DD-RSH-CAM predicts that Zr-site vanadium in ZrO2 (No. 137) has a distance from the V atom to its nearest neighbour, O (charge +1) of 1.72 Å, a displacement of the V atom from the lattice site (charge +1) of 0.00 Å, a distance from the V atom to its nearest neighbour, O (charge 0) of 1.81 Å, a displacement of the V atom from the lattice site (charge 0) of 0.03 Å, a distance from the V atom to its nearest neighbour, O (charge -1) of 1.98 Å and a displacement of the V atom from the lattice site (charge -1) of 0.02 Å.
DD-RSH-CAM gives Mg-site vanadium in MgO a distance from the V atom to its nearest neighbour, O (charge +3) of 1.86 Å, a displacement of the V atom from the lattice site (charge +3) of 0.00 Å, a distance from the V atom to its nearest neighbour, O (charge +2) of 1.88 Å, a displacement of the V atom from the lattice site (charge +2) of 0.00 Å, a distance from the V atom to its nearest neighbour, O (charge +1) of 2.03 Å and a displacement of the V atom from the lattice site (charge +1) of 0.00 Å.